DFT results

A sheet of Zr2SSe2Te (-1% biaxial strain in its plane) was studied in r²SCAN (remark: doubtful), where its density of states within about 0.2 eV of the Fermi energy equals 0.107 states/eV per atom.

FeCo₂Ni₄Au (Pmm2) (biaxially strained by -2% in the (100) plane) was studied in PBE, where its density of states within about 0.2 eV of the Fermi energy equals 0.993 states/eV per atom, its spin polarisation near the Fermi level equals -68.32 % and its highest spin moment of any atom equals 2.636 μ_B.

Within PBEsol, Co3Au3Sn2 (Amm2) is found to have a density of states within about 0.2 eV of the Fermi energy of 1.185 states/eV per atom, a spin polarisation near the Fermi level of -63.38 % and a highest spin moment of any atom of 1.547 μ_B.

Within PBE, ScLuTi₂O₆ (P-3m1) is found to have a density of states within about 0.2 eV of the Fermi energy of 0.462 states/eV per atom, a spin polarisation near the Fermi level of 57.29 % and a highest spin moment of any atom of 0.449 μ_B.

Within PW91, MoPI (P-6m2) (P = 6 GPa) is found to have a density of states within about 0.2 eV of the Fermi energy of 0.555 states/eV per atom.

Within r2SCAN+rVV10, Zr₄CoAu (I422) is found to have a density of states within about 0.2 eV of the Fermi energy of 1.164 states/eV per atom.

Within PBE, lithium monosilicide (Immm) is found to have a density of states within about 0.2 eV of the Fermi energy of 0.183 states/eV per atom and a ⟨vF⟩ of 6.176 10⁵ m/s.

PbNdV₂O₅ (P4/mmm) was studied in SCAN, where its density of states within about 0.2 eV of the Fermi energy equals 0.833 states/eV per atom, its spin polarisation near the Fermi level equals 86.83 % and its highest spin moment of any atom equals 2.825 μ_B.

Sr2CrReO6 (Fm-3m) (-1.2% biaxial strain in the (110) plane) was studied in PBE (remark: doubtful), where its density of states within about 0.2 eV of the Fermi energy equals 0.521 states/eV per atom.

A 2D sheet of VSn₃S₈ (+1.5% in-plane biaxial strain) was studied in RPBE (remark: doubtful: the cells may be in different spin or electronic states, so their differences needn't come from the stated change), where its density of states within about 0.2 eV of the Fermi energy equals 0.320 states/eV per atom, its spin polarisation near the Fermi level equals 97.45 % and its highest spin moment of any atom equals 0.877 μ_B.

TaNbTi₂Si₄ (Pmmm) (P = 2.5 GPa) was studied in PBEsol, where its density of states within about 0.2 eV of the Fermi energy equals 0.542 states/eV per atom.

Within PBE, Pd2CoNi (Fm-3m) (at 6 GPa) is found to have a density of states within about 0.2 eV of the Fermi energy of 0.963 states/eV per atom, a ⟨vF⟩ of 3.064 10⁵ m/s, a spin polarisation near the Fermi level of -70.23 % and a highest spin moment of any atom of 2.181 μ_B.

Within PBE, MnAu2Al (Fm-3m) is found to have a density of states within about 0.2 eV of the Fermi energy of 0.386 states/eV per atom, a ⟨vF⟩ of 8.187 10⁵ m/s, a spin polarisation near the Fermi level of -27.18 % and a highest spin moment of any atom of 3.765 μ_B.

Zr₂Ti₃ (R-3m) was studied in revPBE, where its density of states within about 0.2 eV of the Fermi energy equals 1.869 states/eV per atom.

Within LDA, La₂NP (R-3m) (biaxially strained by -4.5% in the (0001) plane) is found to have a density of states within about 0.2 eV of the Fermi energy of 0.255 states/eV per atom and a ⟨vF⟩ of 3.395 10⁵ m/s.

Within vdW-DF-cx, MgSnO₂ (P3m1) (lattice fixed to that of MgZnO₂) is found to have a density of states within about 0.2 eV of the Fermi energy of 0.089 states/eV per atom.

RuMn (Cmmm) was studied in PBE (remark: not the ground state), where its density of states within about 0.2 eV of the Fermi energy equals 1.332 states/eV per atom, its ⟨vF⟩ equals 3.440 10⁵ m/s, its spin polarisation near the Fermi level equals 41.05 % and its highest spin moment of any atom equals 2.907 μ_B.

Within PBE, Ca₂WN₂ (C2/m) (biaxially strained by +1.5% in the (100) plane) is found to have a density of states within about 0.2 eV of the Fermi energy of 0.422 states/eV per atom, a strain energy Es of 3.665 meV atom⁻¹ and an average in-plane stress (tensile positive) of 2.380 GPa.

Within PBEsol, Rh₄SbAs (R-3m) is found to have a density of states within about 0.2 eV of the Fermi energy of 0.390 states/eV per atom.

fluorite-type CoSi2 (Fm-3m) (-3% uniaxial strain along [111]) was studied in WC, where its density of states within about 0.2 eV of the Fermi energy equals 0.342 states/eV per atom, its ⟨vF⟩ equals 7.352 10⁵ m/s and its uniaxial stress (tension positive) equals -7.831 GPa.

Within LDA, RuFe₆ (C2/m) (+1.5% uniaxial deformation along [010]) is found to have a density of states within about 0.2 eV of the Fermi energy of 1.021 states/eV per atom, a spin polarisation near the Fermi level of 23.32 % and a highest spin moment of any atom of 2.301 μ_B.

Fe₃Ni₄Hg (Pmmm) (biaxially strained by +1.6% in the (001) plane) was studied in WC, where its density of states within about 0.2 eV of the Fermi energy equals 0.805 states/eV per atom, its spin polarisation near the Fermi level equals -54.76 % and its highest spin moment of any atom equals 2.792 μ_B.

L12 Ag₃Au (Pm-3m) was studied in PBE, where its density of states within about 0.2 eV of the Fermi energy equals 0.260 states/eV per atom.

Cd₃SeTe₂ (P-3m1) (P = 3 GPa) was studied in PW91 (remark: doubtful), where its density of states within about 0.2 eV of the Fermi energy equals 0.326 states/eV per atom.